Computed values

## bare (0001) face of ruthenium, reaction Hf(NEtMe)4 → Hf(NEtMe)3* + NEtMe* (Hf(NEtMe)4 = tetrakis(ethylmethylamido)hafnium) at a full inhibitor layer of butylphosphonic acid (bound by BuPO3H2 → PC4H10O3* + ½ H2; 5.7 per nm²), surface cell area 1.57 nm²
r2SCAN+rVV10 results
remark: not checked against measurements; a surface atom is drawn up, over an unknown barrier; the reference layer relaxed to a lower form; the top may be a constrained point on the way into the layer
ΔE‡ relative to the separated reactants: 6.78 eV
ΔE$_{TS}$, inhibited minus uninhibited surface, each at its best site: 9.87 eV

## amorphous Al$_{2}$O$_{3}$ film surface with an areal OH density of 7.2/nm², reaction O-H* + HfI4 → O-HfI3* + HI, surface cell area 1.11 nm²
HSE06-D3(BJ)//r2SCAN+rVV10 results
remark: r2SCAN+rVV10 missed its lab check on barriers; a higher saddle may lie on the way; a lower path may exist; one patch of a glass that a learned potential made; other bonds change too; the slab has a lower form
ΔE‡ relative to the separated reactants: -1.80 eV

## amorphous SiO$_{2}$ film surface with an areal OH density of 4.1/nm², reaction [C2H3O2]* + Mo(C6H6)2 → [C2H3O2]Mo(C6H6)* + C6H6 at a full inhibitor layer of acetic acid (bound by AcOH + OH* → C2H3O2* + H2O; 3.4 per nm²), less one molecule per cell,, surface cell area 1.45 nm²
HSE06-D3(BJ)//r2SCAN+rVV10 results
remark: not checked against measurements; a structure isn't fully relaxed; from a constrained structure, not a true saddle; one patch of a glass that a learned potential made; the slab has a lower form
ΔE‡ relative to the separated reactants: 1.40 eV

## bare (110) face of molybdenum, reaction [C6H17N2Si]* + Hf(NMe2)4 → NMe2* + [C6H17N2Si]Hf(NMe2)3* (Hf(NMe2)4 = tetrakis(dimethylamido)hafnium) at a full inhibitor layer of bis(dimethylamino)dimethylsilane (bound by SiMe2(NMe2)2 → SiC6H17N2* + ½ H2; 2.0 per nm²), surface cell area 1.54 nm²
rev-vdW-DF2//r2SCAN+rVV10 results
remark: not checked against measurements; from a constrained structure, not a true saddle
ΔE‡ relative to the separated reactants: 2.79 eV
reaction barrier from the adsorbed state: 3.35 eV